Computed values

* RhPdPt6 [P4/mmm]: DFT (r2SCAN) states at the Fermi level per eV per atom of its element (Rh 4d) 1.35, states at the Fermi level per eV per atom of its element (Pd 4d) 0.93, states at the Fermi level per eV per atom of its element (Pt 5d) 1.09
* rock-salt YbS [Fm-3m]: DFT (r2SCAN) reflectance (450 nm) 14 %, reflectance (550 nm) 17 %, reflectance (633 nm) 23 %, reflectance (650 nm) 24 %
* TbNi4As2 [P42/mnm]: DFT (r2SCAN) formation energy -0.66 eV per atom
* La4SnBiTe2 [P2/m, #10]: r2SCAN+rVV10 absorption of a small sphere in water (400 to 700 nm) 13 μm²/μm³, absorption of a small sphere in water (700 to 1350 nm) 5.5 μm²/μm³